| Compound | Symmetry | Functional | Result |
|---|---|---|---|
| Sc4CuAu3 | Im-3m | PET-MAD-S 1.6 (machine-learned potential) | formation energy per atom -0.7 eV per atom |
| CoNiSi4 | R-3m | DFT (r2SCAN) | theoretical VBM–CBM gap 0.0 eV |